According to EAM (force field), orthorhombic TiTaCo [Fmmm, No. 69] ((010)-plane biaxial strain: +4.5%) has an E_strained − E_unstrained of 37.35 meV atom⁻¹ and a mean in-plane stress σ_∥ (positive = tensile) of 8.114 GPa.
According to HSE06 hybrid DFT, monoclinic SrCF [C2/m, No. 12] ((001)-plane biaxial strain: -4.5%) has a largest C–ligand distance in the first coordination shell of 1.245 angstrom and an out-of-plane strain ε_⊥ for the (001) orientation of 4.192 %.
According to DFT (PBEsol), rhombohedral SrPbCl6 [R-3, No. 148] has a bulk modulus of 6 GPa.
At the DFT (PBEsol) level, orthorhombic KAsHf2O6 [Amm2, No. 38] (pressurized to 3 GPa) shows a volume per atom of 13.4 Å³/atom.